Compound & Space group & Case & Theory & Remark & Conduction band minimum below the vacuum level [eV] \\
\hline
Zn3Mg2S3Te2 (11-20) surface & R3m, #160 & 8.2 Å film & MS1 & - & 3.1 \\
MgS2 (001) surface & Pa-3, #205 & 6.1 Å film & hybrid DFT (HSE06) & - & 2.8 \\
TlYSeTe (11-20) surface & P-6m2, #187 & 10.5 Å film & r2SCAN+rVV10 & - & 3.0 \\
Zn2Cd2Se3Te (11-20) surface & R3m, #160 & 10.5 Å film & hybrid DFT (HSE06) & - & 3.9 \\
Sn4MnTe5 (110) surface & I4, #79 & 13.8 Å film & hybrid DFT (HSE06) & not the ground state & 3.6 \\
KRb2As (11-20) surface & P63/mmc, #194 & 14.6 Å film & HSE12s & - & 2.3 \\
Zn4CdSSe4 (100) surface & I-4m2, #119 & 4.0 Å film & HSE12 & - & 3.0 \\
CuBaAs (001) surface & P213, #198 & 9.9 Å film & AM05 & - & 1.6 \\
Mo3RbSe3 (0001) surface & P63/m, #176 & 4.5 Å film & DFT (PBEsol) & - & 4.2 \\
SrLa2SnO6 & P21/c & (001) surface, 12.0 Å film & N12-SX & - & 2.3 \\
Hg4CdSe2Te3 (11-20) surface & R3m, #160 & 4.5 Å film & DFT (LDA) & - & 3.7 \\
Sc2As2STe5 & - & 2D form & DFT (PBEsol) & doubtful & 4.4 \\